Calculations on Pd$_{Si}$ in zircon-type ZrSiO$_4$ with DD-RSH-CAM yield an emission FWHM at room temperature for hole capture in charge state -2 of 0.72 eV.
With HSE06 on r2SCAN geometries, we obtain for an O atom (bonded to 4 Zn; to 5 Zn without the defect; 3.57 Å from the defect) at an O vacancy holding two H (charge 0; as two H on metals; the missing O was bonded to 1 Ga and 3 Zn; nearest metals Ga at 1.6 Å, Zn at 2.1 Å, Zn at 2.2 Å, Zn at 3.0 Å and Zn at 3.5 Å) in a-GaZnO (Ga:Zn = 1:5) (remark: such values missed their lab check; a learned potential made the glass; includes a lasting rearrangement of the glass) a ¹⁷O QCC (C_Q) of -3.10 MHz.
Calculations on the (O$_{N}$–O$_{N}$) defect complex in wurtzite aluminum nitride (P6$_3$mc, #186) (charge -1, spin 1/2, about C1 symmetry, nucleus: Al with 1 O at 1.80 Å, 2 N at 1.90 to 1.91 Å and 1 Al at 2.54 Å, 2.9 Å from the atom with the most spin) with r2SCAN on HSE06 geometries (remark: this charge is never the stable one; the isotropic part lacks core polarization) yield an isotropic component of the aluminum-27 hyperfine interaction of 203 MHz and a ²⁷Al dipolar hyperfine coupling b (A$_∥$ = a$_{iso}$ + 2b) of 20.9 MHz.
With DFT (r2SCAN), we obtain for an extra C atom in amorphous Ru72B28 (in one cell, at the most stable site, with nearby atoms Ru 2.01, Ru 2.02, Ru 2.04, Ru 2.08, Ru 2.09, Ru 2.28 Å away) (remark: a learned potential made the glass) a lowest of the three C vibrational frequencies with host atoms fixed of 452 cm-1, a rigid-host ν$_{vib}$(C) for the middle of the three modes of 502 cm-1 and a C vibrational frequency (frozen host, highest of three modes) of 653 cm-1.
Calculations on BP (F-43m) with a substitutional oxygen concentration of 2.7×10²¹ cm⁻³ (6.25% of the phosphorus sublattice) (neutral dopants in a periodic supercell, lattice constants fixed at the undoped r2SCAN values, 3m site symmetry, without SOC) with DFT (r2SCAN) (remark: not checked against measurements) yield a computed centre of gravity of the majority-spin impurity band in the band gap above the top of the valence band of 0.65 eV, a computed lower edge of the majority-spin in-gap impurity band relative to the VBM of 0.50 eV, a computed highest energy of the dopant-induced gap band in the majority spin channel with respect to the VBM of 0.76 eV, an electron occupancy of the in-gap impurity band in the majority-spin channel of 100 %, an O-projected weight of the in-gap impurity band (majority spin) of 7 % and an in-gap IB weight on the NN atoms of O (majority spin, ↑) of 43 %.
With DD-PBE0 on HSE06 geometries, we obtain for Re$_{Ga}$ in β-gallium oxide (charge +1, spin 3/2, on the Ga site with 6 O at a mean 2.00 Å, about Cs symmetry, nucleus: O with 2 Ga at 1.85 Å and 1 Re at 2.00 Å, 2.0 Å from the atom with the most spin) a ¹⁷O isotropic hyperfine coupling constant of -0.39 MHz, an anisotropic part b of the ¹⁷O hyperfine interaction (A∥ = a$_{iso}$ + 2b) of -3.02 MHz, a ¹⁷O nuclear quadrupole coupling e²Qq/h of 6.33 MHz and a site spin magnetisation (Voronoi-cell integration) of 0.115 electrons.
Calculations on the (P$_{In}$–P$_{In}$) defect complex in ZB indium phosphide (charge -1, spin 1/2, about C1 symmetry, nucleus: P with 3 In at 2.54 to 2.56 Å and 1 P at 2.70 Å, 2.7 Å from the atom with the most spin) with PBEsol on HSE06 geometries (remark: this charge is never the stable one) yield a site spin magnetisation (Voronoi-cell integration) of 0.157 electrons.
Calculations on the band of the Al-Cl stretch of Cl bonded to Al (one mode per cell) at the reacting site after the step O-AlCl2* + H2O → O-AlCl(OH)* + HCl (earlier: AlCl3 monomer binds at O-H and loses Cl as HCl) on amorphous InGaZnO$_4$ surface carrying 6.9 × 10¹⁴ OH/cm² (simulation cell of 1.2 nm²) with DFT (PBEsol) (remark: not checked against measurements; one small patch, and a learned potential made the glass; the product may have lower forms; rough, from few k-points) yield an infrared intensity per cell, sum of the two in-plane polarizations of 59 km/mol.
With HSE06 ΔSCF on r2SCAN geometries, we obtain for the nearest metal to an H on metal at an O vacancy holding two H (charge +2) in amorphous In-Ga-Zn oxide (In:Ga:Zn = 2:3:1) (remark: not checked against measurements; a learned potential made the glass; some sites include a lasting rearrangement of the glass) a 1σ spread of the Ga 2p core-level binding-energy shift over 8 sites where that atom is Ga of 0.27 eV.
Calculations on diffusion of tantalum along the Σ3 (112)[1$\bar{1}$0] symmetrical tilt grain boundary in body-centered cubic molybdenum with RPBE (remark: the same calculation in r2SCAN missed its lab check) yield an Arrhenius activation energy for diffusion along [1$\bar{1}$0], including any point-defect formation term of 3.74 eV, an Arrhenius activation energy for diffusion along [11$\bar{1}$], including any point-defect formation term of 3.62 eV, an activation energy in the easiest direction minus the bulk value of -0.40 eV and an effective boundary activation energy with segregation, Q$_{gb}$ + E$_{seg}$, minus the bulk activation energy (lowest-Q direction) of -0.36 eV.
With r2SCAN+rVV10//rev-vdW-DF2, we obtain for the reaction of adsorbed Ir(CH$_2$CHCH$_2$)$_3$ with adsorbed O to give adsorbed Ir(CH$_2$CHCH$_2$)$_2$(CH$_2$CHCH) and adsorbed OH on Ir(111) pre-covered with 5.0 O atoms per nm² (A = 1.61 nm²) (remark: the same calculation in rev-vdW-DF2 missed its lab check on clean surfaces' barriers; the barrier may be too high, as the path starts above the reactants' lowest state) an activation barrier with respect to the separately adsorbed reactants of 1.33 eV.
Calculations on an O atom (neighbours Ga at 1.81 Å (which has 4 O), Ga at 1.95 Å (5 O), In at 2.22 Å (6 O); 2.66 Å from the defect) at an O vacancy (charge 0; the missing O was bonded to 1 In and 3 Ga; nearest metals Ga at 1.6 Å, Ga at 1.7 Å, Ga at 2.3 Å, In at 2.7 Å and Ga at 3.2 Å) in a-InGaO (In:Ga = 1:2) (1 eV smearing, energy calibration from the experimental ZnO peak position) with r2SCAN with a full core hole (remark: not checked against measurements; a learned potential made the glass) yield an O K-edge XAS peak cross-section (1st of 5 peaks) of 0.83 Mb, a maximum cross-section σ$_{max}$ of O K-edge absorption peak 2 of 5 of 0.83 Mb, an O K-edge absorption cross section at the 3rd of 5 peaks of 0.87 Mb, an O K-edge XAS peak cross-section (peak 4 of 5) of 0.67 Mb and an O K-edge XAS peak cross-section (peak 5 of 5) of 0.40 Mb.
With PBEsol on HSE06 geometries, we obtain for the (Zr$_{Hf}$–Lu$_{Hf}$) defect complex in m-hafnium oxide (charge +1, spin 1, about C1 symmetry, nucleus: Hf with 7 O at 2.04 to 2.20 Å, 2.11 Å from the atom with the most spin) (remark: the isotropic part lacks core polarization) a ¹⁷⁷Hf Fermi contact hyperfine interaction of -7.26 MHz and a dipolar ¹⁷⁷Hf hyperfine coupling constant T (A∥ = a$_{iso}$ + 2T) of -0.21 MHz.
With DFT (PBEsol), we obtain for antipolar Pbca Hf$_{0.5}$Zr$_{0.5}$O$_2$ co-doped with 6.25% Al on the cation sublattice and 3.12% F on the anion sublattice (cell and ions relaxed to zero stress, single Hf$_{15}$Zr$_{15}$Al$_2$O$_{62}$F$_2$ SQS cell) (remark: not checked against measurements) an energy above the polar orthorhombic phase (Pca2_1) of 1.1 meV per formula unit.
With ωB97M-V/SMD//B3LYP-D4, we obtain for HF-induced Si–H bond breaking in the silicon model cluster Si(SiH$_3$)$_3$–H in water (no further explicit solvent waters, etchant at 1 M, direct pathway, no adduct) (remark: this method missed its lab check) an E$_{elec}$(RC) rel. to isolated reactants of -8.3 kJ mol⁻¹, an electronic energy of the transition state relative to the separated reactants (Si-F forms, Si-H breaks and H transfer) of 147.0 kJ/mol and an electronic energy of the exit-channel complex relative to the separated-reactant asymptote of -65.2 kJ mol⁻¹.
With r2SCAN+rVV10, we obtain for the band of the rock of NH2 bonded to Hf and Si (mixed with the twist of NH2 bonded to Hf and Si; one mode per cell) at the reacting site after the step N-H* + HfCl4 → N-HfCl3* + HCl on β-Si$_3$N$_4$(0001) with NH$_2$ and NH coverages of 6.0 and 6.0 nm⁻² (simulation cell of 1.5 nm²) (remark: not checked against measurements; the product may have lower forms) an infrared intensity per cell for polarization perpendicular to the surface of 0.3 km/mol.
Calculations on hydrogen grain-boundary diffusion along the CSL Σ5 (210)[001] symmetric tilt boundary in face-centred cubic gold with RPBE (remark: the same calculation in r2SCAN missed its lab check) yield a segregation energy from the Au lattice interior, most stable bulk site as reference (negative = stable segregation) of -0.35 eV.
With ωB97M-V/SMD//B3LYP-D4, we obtain for Sc-N bond breaking by HF$_2$⁻(aq) in ScN modeled as a Sc(OH)$_2$(H$_2$O)-NHSc(OH)$_2$(H$_2$O) cluster (3 extra explicit H2O, [etchant] = 1 M, incoming ligand coordinates to the metal first) (remark: this method missed its lab check; the change with temperature is unreliable; the metal has fewer neighbors than in many solids, so may react far more easily than its film; the metal may hold too few waters; ωB97M-V's barriers on metals are below measured ones; forms with a further bridge, which can be much lower, were left out) a log10 k (Eyring, per bond, k in s⁻¹, 80 °C, 1 M etchant) of 5.8.
With rev-vdW-DF2, we obtain for SiF$_3$N(CH$_3$)$_2$ adsorbed on CoSi$_2$(110) exposing both Co and Si atoms an intramolecular C–N bond length of the adsorbed species of 1.50 Å, an intramolecular N–Si bond length of the adsorbed species of 1.75 Å and a maximum Si–F bond distance in the adsorbate of 1.59 Å.
Calculations on Au on Si's site next to Ge on Si's site in diamond cubic Si (Fd-3m) (charge +1, spin 1, about Cs symmetry, nucleus: Si with 4 Si at 2.34 to 2.36 Å, 3.88 Å from the atom with the most spin, mean of 2 alike) with PBEsol on HSE06 geometries (remark: the ground state is unsure; the isotropic part lacks core polarization) yield an A$_{iso}$(²⁹Si) of -5.22 MHz and an anisotropic ²⁹Si hyperfine constant b (A∥ = a + 2b) of -1.93 MHz.
Calculations on the (Ga$_{Si}$–Cl$_{C}$) defect complex in 4H-silicon carbide (P6$_3$mc, #186) (4H structure, charge state 0, at the silicon site coordinated by 4 C at 1.89 to 1.90 Å and the carbon site coordinated by 4 Si at 1.88 to 1.90 Å) with DFT (r2SCAN) (remark: such values missed their lab check) yield an initial-state C 1s core-level binding-energy shift relative to the perfect crystal (single atom 2.4 Å from the defect center, lower value of the 2 inequivalent sites at that distance) of -0.22 eV, an initial-state ΔE$_B$(C 1s) w.r.t. perfect crystal (avg. of 2 atoms at r = 2.4 Å from defect center, higher-valued of 2 site types at this r) of -0.14 eV, an initial-state C 1s core-level binding-energy shift relative to the perfect crystal (single atom 3.3 Å from the defect center, lower value of the 2 inequivalent sites at that distance) of 0.01 eV, an initial-state ΔE$_B$(C 1s) w.r.t. perfect crystal (avg. of 4 atoms at r = 3.3 Å from defect center, higher-valued of 2 site types at this r) of 0.41 eV, an initial-state C 1s BE shift vs. the perfect crystal (avg. of 2 atoms, 4.0 Å from defect center) of 0.40 eV and a defect-induced change in the 1s binding energy of one carbon atom 4.1 Å from the center of the defect (initial-state model, relative to the perfect crystal) of 0.01 eV.
With HSE06 on r2SCAN geometries, we obtain for the O atom (of those within 4 Å) whose 1s level changes most at an O vacancy holding one H (charge -1; with two electrons trapped on metals) in amorphous Ga-Zn oxide (Ga:Zn = 1:2) (remark: such values missed their lab check; a learned potential made the glass; some sites may ionize in a larger cell; some sites include a lasting rearrangement of the glass; most sites are probably less stable than at charge +1) a ¹⁷O NMR quadrupolar coupling magnitude abs(C_Q), averaged over 23 sites of 3.32 MHz, a smallest magnitude of C_Q = e²qQ/h for ¹⁷O among 23 sites of 1.30 MHz, a max abs(C_Q) of ¹⁷O over 23 sites of 5.90 MHz, a 1σ scatter of absolute ¹⁷O C_Q values over 23 sites of 1.37 MHz, an average absolute ¹⁷O quadrupole coupling constant C_Q for the 7 sites where O is bonded to 1 Ga and 2 Zn of 4.61 MHz and an average absolute ¹⁷O quadrupole coupling constant C_Q for the 6 sites where O is bonded to 1 Ga and 3 Zn of 2.74 MHz.
Calculations on the etch step *Zr + *OH + HI(g) → *Zr-I + H2O(g) (HI turning OH into H2O) on hydroxylated monoclinic ZrO$_2$($\bar{1}$11) with 2.3 terminal OH, 2.3 bridging OH and 2.3 H$_2$O per nm² (in-plane cell area of 1.33 nm²) with HSE06-D3(BJ)//r2SCAN+rVV10 yield a computed electronic band gap of the thin slab prior to the step, with surface states included of 5.58 eV, a highest occupied level of the slab relative to the vacuum level before reaction of -7.37 eV, a lowest unoccupied level of the slab relative to the vacuum level before reaction of -1.79 eV, a computed band gap E$_g$ of the thin slab after reaction (surface states included, any gas-phase product removed) of 4.45 eV, a top of the slab's occupied states relative to vacuum at the end of the step, with any evolved gas removed of -6.68 eV and a vacuum-aligned lowest unoccupied level of the product slab, free of gaseous products of -2.23 eV.
Calculations on the first transition state in the aqueous oxidation of the Si-Si bond of Si(OH)3-SiH2F (a cluster model of silicon) by peracetic acid (3 further explicit waters, etchant at 1 mol/L, multistep oxidation; at this point: Si-O forms and H transfer) with B3LYP-D4/C-PCM yield a Si–Si distance to the leaving group of 2.348 Å and an imag. freq. (abs. value) of 478 cm-1.